Computed values

[r2SCAN with HSE06 band edges] YSi on a Si(100) substrate, with Sb segregated at the interface (remark: this method failed its lab check): electron barrier = 0.36 eV, hole barrier = 0.76 eV
[r2SCAN+rVV10 with HSE06 band edges] CuAu(101) on top of CdF2(111): electron barrier = 0.75 eV
[r2SCAN+rVV10 with HSE06 band edges] tetragonal CuAlS2(101) covered by cubic ZrIr3(110) (remark: this method failed a lab check: a barrier's change between two metals on one substrate): electron barrier = 2.01 eV, hole barrier = 1.13 eV
[r2SCAN with HSE06 band edges] V2Ga5 on a SiGe(100) substrate (remark: this method failed its lab check): electron barrier = 0.76 eV, hole barrier = 0.27 eV
[r2SCAN+rVV10 with HSE06 band edges] Ni(001) on top of SrO(001): electron barrier = 1.77 eV
[r2SCAN+rVV10 with HSE06 band edges] cubic Cu3NbSe4(100) covered by cubic ScPd3(100) (remark: this method failed a lab check: a barrier's change between two metals on one substrate): electron barrier = 0.66 eV, hole barrier = 1.48 eV
[r2SCAN with HSE06 band edges] TiGa3 on a N-terminated diamond(111) substrate (remark: this method failed its lab check): electron barrier = 0.66 eV, hole barrier = 4.64 eV
[r2SCAN+rVV10 with HSE06 band edges] rhombohedral SbI3(01-12) covered by orthorhombic Ru2Si(100) (remark: this method failed a lab check: a barrier's change between two metals on one substrate): electron barrier = 0.78 eV, hole barrier = 1.41 eV
[r2SCAN with hybrid band edges] a-HfO2 on top of 3C-SiC (remark: a learned potential made the glass; this method failed its lab check): electron barrier = 2.367 eV, hole barrier = 1.643 eV; vs experiment: the interface of HfO2 with SiC (4H): conduction band offset 1.1 eV (HfO2's edge is the higher); the interface of SiC with HfO2 (amorphous): valence band offset 1.74 eV (in size, film, approximate)
[r2SCAN+rVV10 with HSE06 band edges] Al(111) on MgF2(100) (rutile structure): electron barrier = 2.06 eV
[r2SCAN+rVV10 with HSE06 band edges] Bi(0001) on CaF2(110) (fluorite structure): electron barrier = 5.11 eV
[r2SCAN+rVV10 with HSE06 band edges] Au(111) on top of SnO2(101): electron barrier = 0.07 eV; vs experiment: Au on SnO2: Schottky barrier for electrons 0.98 eV (298 K, photoresponse)